| compound | space group | case | theory | shear modulus [GPa] | Young's modulus [GPa] | measured |
|---|---|---|---|---|---|---|
| Cu4MnSe4 | R-3m | - | r²SCAN | 10 | 27 | - |
| chromium(III) telluride | P-31c, No. 163 | - | r²SCAN | 29 | 71 | - |
| YPtCu intermetallic | Pnma, No. 62 | - | r²SCAN | 27 | 77 | - |
| magnesium mercury tin arsenide MgHgSn2As4 | I-4, No. 82 | - | r2SCAN+rVV10 | 25 | 64 | - |
| AuGaSe2 | Cc | - | r2SCAN+rVV10 | 18 | 45 | - |
| molybdenum cobalt silicide MoCoSi | Pnma, No. 62 | - | r²SCAN | 120 | 310 | - |
| cesium lithium bismuth fluoride Cs2LiBiF6 | Fm-3m, No. 225 | - | r²SCAN | 14 | 37 | - |
| cerium thorium nitride CeThN2 | R-3m, No. 166 | treated as non-magnetic | r²SCAN | 87.5 | 223 | - |
| barium mercury sulfide BaHgS2 | Pmc21, No. 26 | - | r²SCAN | 18 | 48 | - |
| Y12Co6Ag intermetallic | Im-3, No. 204 | - | r²SCAN | 24 | 61 | - |
| cubic perovskite strontium ferrate(IV) | Pm-3m, No. 221 | - | r²SCAN | 105.4 | 259 | - |
| platinum manganese | P4/mmm, No. 123 | - | r²SCAN | 95 | 243 | - |
| strontium hexaferrite (SrFe12O19) | - | - | r2SCAN+U | 75 | 198 | Young's modulus = 180 GPa (ceramic, 296 K) |
| hafnium cobalt germanide HfCoGe2 | P4/nmm, No. 129 | - | r²SCAN | 76 | 191 | - |
| half-Heusler PtScSb | - | - | r²SCAN | 60 | 156 | - |
| BaSi6N8 | Imm2, No. 44 | - | r²SCAN | 115 | 282 | - |
| rock-salt calcium telluride | Fm-3m, No. 225 | - | r²SCAN | 26 | 65 | - |
| cobalt disilicide | I4/mcm, No. 140 | - | r²SCAN | 111 | 279 | CoSi2 (Fm-3m): Young's modulus = 160 GPa |
| AlK2H4F | P4/mmm, No. 123 | - | r²SCAN | 15 | 37 | - |
| Ba2O(OH)2 | C2/m | - | r²SCAN | 23 | 61 | - |
| hafnium manganese germanide Hf2Mn3Ge | P63/mmc, No. 194 | - | r²SCAN | 92 | 210 | - |
| CaHgSn2As4 | I-4 | - | r2SCAN+rVV10 | 9 | 26 | - |
| Mg3Al | I4/mmm | no spin | r²SCAN | 27.2 | 68.8 | - |
| Pr2Mo4O15 | P-1 | - | r²SCAN | 21 | 55 | - |
| τ-boride Co21Mo2B6 | - | - | r²SCAN | 115 | 299 | - |
| scandium tantalum nitride Sc3TaN4 | Cmmm, No. 65 | - | r²SCAN | 187 | 449 | - |
| C6O3N6 | P63/m, No. 176 | - | r2SCAN+D4 | 4 | 10 | - |
| magnesium chloride diammoniate | Imma, No. 74 | - | r2SCAN+rVV10 | 12 | 31 | - |
| zirconium iron silicide ZrFe5Si3 | P4/mmm, No. 123 | - | r²SCAN | 79 | 206 | - |
| TaPd intermetallic | P4/nmm, No. 129 | - | r²SCAN | 78 | 210 | - |
| CaNaAs3O9 | P-1, No. 2 | - | r2SCAN+rVV10 | 25 | 66 | - |
| antipovite (Cu5O10P2) | - | - | r2SCAN+U | 41 | 105 | - |